ZrTa2O7 (#46) by r2SCAN+rVV10 => ρ_calc 7.69 g/cc, decomposition energy (negative if stable) 46 meV/atom, E_coh 7.55 eV atom⁻¹
pentanickel tetraphosphide (Ni5P4) (#156) by r2SCAN => ρ_calc 5.99 g/cc, decomposition energy (negative if stable) 160 meV/atom, E_coh 4.43 eV atom⁻¹, DOS at EF 0.45 per eV per atom
Mn2Au3Si (P63/mmc) by r2SCAN => ρ_calc 11.92 g/cc, decomposition energy (negative if stable) 114 meV/atom, E_coh 3.73 eV atom⁻¹, DOS at EF 0.32 per eV per atom
α-stannous selenide (#62) by vdW-DF3-opt2 => ρ_calc 6.07 g/cc, decomposition energy (negative if stable) -93 meV/atom [expt.: density 6.179 g/cm³]
AlRe4O12 (P21/c) by r2SCAN => ρ_calc 8.72 g/cc, decomposition energy (negative if stable) 91 meV/atom, E_coh 5.86 eV atom⁻¹, DOS at EF 0.35 per eV per atom
In3P2 (#36) by r2SCAN+rVV10 => ρ_calc 5.14 g/cc, decomposition energy (negative if stable) 47 meV/atom, E_coh 3.24 eV atom⁻¹, DOS at EF 0.09 per eV per atom
OsTcTe4 (#14) by r2SCAN => ρ_calc 9.63 g/cc, decomposition energy (negative if stable) 107 meV/atom, E_coh 4.03 eV atom⁻¹, DOS at EF 0.08 per eV per atom
Al2MoSe4 (#2) by r2SCAN+rVV10 => ρ_calc 4.79 g/cc, decomposition energy (negative if stable) 59 meV/atom, E_coh 4.29 eV atom⁻¹
CoAlO3 (#12), spin-restricted by r2SCAN+U => ρ_calc 4.89 g/cc
Ca3TiO5 (#14), spin-restricted by r2SCAN => ρ_calc 3.56 g/cc, E_coh 6.09 eV atom⁻¹
Ag2InAlO4 (C2/m) by r2SCAN => ρ_calc 6.82 g/cc, decomposition energy (negative if stable) 43 meV/atom, E_coh 4.56 eV atom⁻¹
NiHf2N3 (C2/m) by r2SCAN => ρ_calc 9.96 g/cc, E_coh 6.67 eV atom⁻¹
Sr2VO4F (#14) by r2SCAN => ρ_calc 3.77 g/cc, decomposition energy (negative if stable) 70 meV/atom, E_coh 5.85 eV atom⁻¹
ThFe2B2 (#139) by r2SCAN => ρ_calc 9.32 g/cc, decomposition energy (negative if stable) 61 meV/atom, E_coh 5.81 eV atom⁻¹, DOS at EF 0.46 per eV per atom
ScSi2O6 (#13) by r2SCAN => ρ_calc 2.75 g/cc, decomposition energy (negative if stable) 82 meV/atom, E_coh 6.41 eV atom⁻¹
Ag2HgSiTeS3 (Cm) by r2SCAN+rVV10 => ρ_calc 5.84 g/cc, decomposition energy (negative if stable) 68 meV/atom, E_coh 3.27 eV atom⁻¹